Simulation summary

According to DD-r2SCANH with spin-orbit coupling, CdAl2GeP4 [I-42m] has a difference between the lowest direct and fundamental band gaps (E_dir − E_g) in DD-r2SCANH of 0.44 eV.

According to r2SCAN, the Tl2GaAlTe4 (321) surface [I-42m] has a γ_surf of 0.24 J/m^2.

According to perturbation theory (r2SCAN), RaTaNbSe4 [Pbcm] has an ε_∞ used in AMSET of 12.2.

At the r2SCANh level, CdTa2O6 [R3] (remark: without LO-TO splitting) shows a maximum zone-center phonon frequency (no LO-TO splitting) of 960 1/cm.

At the r2SCAN level, NiPtS2 [P42/m] shows a mass density of 8.29 g/cc and an E_hull (compound itself excluded from the hull) of 42 meV/atom.

At the r2SCAN level, Mn4BeB3 [Imm2] shows a ΔH_f of -0.33 eV atom⁻¹.

At the r2SCAN+rVV10 level, Cd5OS4 [I-4m2] shows a mass density of 5.14 g/cc, an E_hull (compound itself excluded from the hull) of 53 meV/atom and a cohesive energy E_c of 3.02 eV atom⁻¹.

According to r2SCAN+rVV10, Bi3SbS6 [Pc] has a mass density of 5.83 g/cc and a cohesive energy E_c of 3.22 eV atom⁻¹.

According to r2SCAN+U, CdNiPd2O6 [Cmmm] has a shear modulus G of 74 GPa and an E of 199 GPa.

According to rev-vdW-DF2, SnB2O3F2 [P31m] has a magnetic moment of 0.00 Bohr magnetons per atom.

According to r2SCAN+U, Ba2ZnNpO6 [Fm-3m] has a highest Γ-point phonon frequency without LO–TO splitting of 727 1/cm, a strongest IR peak intensity normalized to the sum of all IR intensities of 52 %, a band strength A of the most intense infrared absorption of 4023 km/mol per formula unit, a total integrated infrared absorption intensity per unit volume of 52.96 km/mol per Å³ and a ν (strongest IR line) of 552 1/cm.

At the HSEsol level, MgAl4Te7 [C2] shows a ΔH_f of -0.63 eV atom⁻¹.

According to r2SCANh, Zn3Ti4Mo3O20 [P2/c] has an average volume per atom of 10.6 A^3/atom.

At the optB86b-vdW level, HfBeSi [Pmmm] shows a ΔH_f of -0.56 eV atom⁻¹.

According to r2SCAN, the Na2Mg2Al(PO4)3 (100) surface [C2] has a valence band maximum below the vacuum level of 6.76 eV.

According to DD-RSH-CAM with spin-orbit coupling, Ag2BeGeSe4 [I-4] has a theoretical E_g of 1.99 eV.

According to r2SCAN, ScCuGe [F-43m] has a mass density of 5.82 g/cc, an E_hull (compound itself excluded from the hull) of 75 meV/atom, a cohesive energy E_c of 4.57 eV atom⁻¹ and a N(E_F) of 0.10 per eV per atom.

According to r2SCAN, HfZrCu [I4mm] has an average volume per atom of 18.9 A^3/atom.

According to r2SCAN, Mg3Ta3W2Au4 [P4/mmm] has a bulk modulus B_0 of 140 GPa.

At the r2SCAN+rVV10 level, Li3P [P63/mmc] shows a ΔH_f of -0.72 eV atom⁻¹.

According to r2SCAN, Ca2Al3Zr14N19 [P3m1] has a shear modulus G of 146 GPa and an E of 361 GPa.

According to a model fitted to full electron-phonon transport (PBEsol, on bands fitted to HSE06's), In3GaO6 [R3] (carriers: electrons) has an optimal orientation-averaged n-type S²σ from a model fitted to full e-ph matrix elements of 4.8 μW/(cm K²).

According to r2SCAN, Mg4SiS6 [Cc] has a mass density of 2.22 g/cc, an E_hull (compound itself excluded from the hull) of 44 meV/atom and a cohesive energy E_c of 4.07 eV atom⁻¹.

According to PBEsol, LiCaYPd2 [Pnma] has a ΔH_f of -0.58 eV atom⁻¹.

At the r2SCAN+rVV10 level, ZnGeAs2 [P-42c] shows a ΔH_f of -0.20 eV atom⁻¹. As measured, ZnGeAs2 (I-42d) has a formation enthalpy of -73.2 kJ/mol.

According to r2SCAN with the gap of HSE06, with independent particles, YIrH6 [R-3m] has a film k at 193 nm of 1.38 and a n_film(193 nm) of 2.25.

According to r2SCAN, Cd2Si2As3P [C2] has an optical permittivity ε_opt of 10.89, a lowest Γ-point optical vibrational wavenumber of 55 1/cm, a maximum zone-center phonon frequency with LO-TO splitting of 467 1/cm and a polar coupling factor 1/ε(∞) − 1/ε(0) of 0.0172.

According to anisotropic Eliashberg theory in r2SCAN, La3CuN3 [P4/mmm] has an anisotropic Eliashberg Tc with the r2SCAN functional (incl. SOC correction, if any) of 0.0 K.

According to PBEsol, SrCa4Se3 [I4mm] has a bulk modulus B_0 of 34 GPa.

According to derived from displacements and Berry phases for the dielectric response (r2SCAN+U), CmTiMoO6 [Pna21] has a mean infrared-active phonon frequency of 160 1/cm.

According to Boltzmann equation in r2SCAN+U, Mg2VO3 [Immm] (temperature: 300, grain: 20) has an average phonon linewidth-to-frequency ratio at room temperature from the Boltzmann transport equation with r2SCAN+U of 0.64 % and a relative contribution of phonon coherences to the lattice thermal conductivity at room temperature (BTE, r2SCAN+U) of 0.78 %.

According to Boltzmann equation in PET-OMat, on a structure that the potential relaxed and DFT didn't, CuTiO3 [P-1] (temperature: 300) has an average lattice thermal conductivity at room temperature from the Boltzmann transport equation with a machine-learned potential of 8.44 W/(m K), a MLIP-BTE average κ_lat at room temperature with no isotope scattering of 8.48 W/(m K), an average phonon linewidth as a percentage of frequency at room temperature from a BTE calculation with a machine learning potential (MLP) of 3.23 %, an off-diagonal fraction κ_OD/κ_L at room temperature (phonon Boltzmann transport, MLFF) of 5.90 %, a four-phonon scattering rate normalized to the total rate for heat-carrying phonons at room temperature (BTE with MLP force constants) of 5.6 % and a Λ_50 at room temperature (phonon BTE, MLIP) of 47.4 nm.